[DFT-r2SCAN] Sc2InN (No. 63), (001) surface, thickness t = 6.7 Å: near-Fermi-level density of states (DOS, window half-width ≈ 0.2 eV) = 0.550 states/eV per atom
[HISS] Ti2Pd, (101) film, about 12 Å thick, with Bi for the outermost Ti: near-Fermi-level density of states (DOS, window half-width ≈ 0.2 eV) = 0.526 states/eV per atom
[TM] Ir7Rh2 (No. 162): near-Fermi-level density of states (DOS, window half-width ≈ 0.2 eV) = 1.030 states/eV per atom
[DFT-PBEsol] Fe5Si (No. 65), (010) surface, thickness t = 11.8 Å: near-Fermi-level density of states (DOS, window half-width ≈ 0.2 eV) = 0.946 states/eV per atom, DOS spin polarization near EF = 9.26 %, largest on-site spin moment = 2.409 Bohr magnetons
[DFT-PBEsol] Ag3O4 (No. 14), (010) surface, thickness t = 4.6 Å: near-Fermi-level density of states (DOS, window half-width ≈ 0.2 eV) = 0.865 states/eV per atom
[rev-vdW-DF2] Rh3Si (No. 140), (101) surface, thickness t = 4.3 Å: near-Fermi-level density of states (DOS, window half-width ≈ 0.2 eV) = 1.430 states/eV per atom
[HISS] V4InC2As (No. 187), (11-20) surface, thickness t = 7.6 Å: near-Fermi-level density of states (DOS, window half-width ≈ 0.2 eV) = 0.358 states/eV per atom
[DFT-r2SCAN] W4Pt5Cu (P4/mmm), (101) surface, 10.8 Å film: near-Fermi-level density of states (DOS, window half-width ≈ 0.2 eV) = 0.677 states/eV per atom
[HSE12] Au2Cu3 (No. 166): near-Fermi-level density of states (DOS, window half-width ≈ 0.2 eV) = 0.227 states/eV per atom
[DFT-PBEsol] Zr5In3 (Fmmm): near-Fermi-level density of states (DOS, window half-width ≈ 0.2 eV) = 1.040 states/eV per atom, isotropic shear modulus μ (Hill approximation) = 29.16 GPa, E_VRH = 79.89 GPa, polycrystalline Poisson's ratio ν (Hill average) = 0.370, longitudinal sound speed in the polycrystalline material = 4.279 km s⁻¹, transverse sound velocity vt of the polycrystalline aggregate = 1.945 km s⁻¹
[BEEF-vdW] NbMo2SSe5 (No. 8), 2D form, 2-layer slab: near-Fermi-level density of states (DOS, window half-width ≈ 0.2 eV) = 0.412 states/eV per atom
[vdW-DF2] Cu8P (I4/mmm), (100) surface, 7.6 Å film: near-Fermi-level density of states (DOS, window half-width ≈ 0.2 eV) = 0.249 states/eV per atom
[DFT (LDA)] AuAg3In (No. 160), (11-20) surface, thickness t = 5.9 Å: near-Fermi-level density of states (DOS, window half-width ≈ 0.2 eV) = 0.342 states/eV per atom
[DFT-PBEsol] Pt2AuAg8 (No. 12), (001) surface, thickness t = 12.2 Å: near-Fermi-level density of states (DOS, window half-width ≈ 0.2 eV) = 0.333 states/eV per atom
[r2SCAN+SOC] Y2PtTe (No. 166), (11-20) surface, thickness t = 10.2 Å: near-Fermi-level density of states (DOS, window half-width ≈ 0.2 eV) = 0.521 states/eV per atom
[MS-B86bl] UHg2 (No. 191), (10-10) surface, thickness t = 8.8 Å: near-Fermi-level density of states (DOS, window half-width ≈ 0.2 eV) = 1.679 states/eV per atom, DOS spin polarization near EF = 63.10 %, largest on-site spin moment = 3.195 Bohr magnetons